Simulation summary

MgCd2HgSe4 [P3m1] by r2SCAN meta-GGA => calculated smallest valence-to-conduction band gap at the same k-point 0.708 eV
monoclinic Ca₄P₂ClBr [P2/m, monoclinic] by HSE06 hybrid DFT => calculated smallest valence-to-conduction band gap at the same k-point 2.330 eV
TaNbCSn [P-3m1] by rev-vdW-DF2 (remark: doubtful: it includes the strain energy of another functional's geometry) => E_f -0.39 eV atom⁻¹
tetragonal Hf₅GaN₄ [I4/m, tetragonal], P = 6 GPa by WC => calculated band gap 0.00 eV